Task: estimate the r²SCAN result for CuMnVS4 (P-42c).
Answer: largest site-resolved magnetic moment 4.02 μ_B, magnetisation μ0M 0.00 T and energetic preference for ferromagnetism over the lowest-lying alternative ordering -5.7 meV per magnetic atom

Q: What does r2SCAN+rVV10 give for Na2WBr6 (R-3, No. 148)?
A: The largest site-resolved magnetic moment is 1.33 μ_B, the magnetisation μ0M is 0.09 T and the energetic preference for ferromagnetism over the lowest-lying alternative ordering is 2 meV per magnetic atom.

Task: estimate the HSE06 result for KCu2VS4 (Ama2, No. 40).
Answer: calculated electronic band gap 2.11 eV

Task: estimate the GGA-PBE result for La2Pd2Cd (P4/mbm, No. 127).
Answer: atomic volume 25.1 Å³ per atom